rev-vdW-DF2 gives the band of the scissor of NH2 bonded to Si (mixed with the scissor of NH2 bonded to Hf and Si; 3 modes per cell) at the reacting site after the step N-H* + HfCl4 → N-HfCl3* + HCl on amorphous Si3N4 with 4.3 NH2 and 4.3 NH per nm² (1.2 nm² cell) (remark: not checked against measurements; one small patch, and a learned potential made the glass; the product may have lower forms) an infrared intensity (per cell, field normal to the surface) of 39 km/mol. rev-vdW-DF2 gives Al in place of one Ta atom 3.7 Å below the N-terminated ε-TaN(10-11) surface (remark: this method missed its lab check on pure metals) a substitution energy (Al taken from solid Al, Ta returned to solid Ta) of 1.84 eV.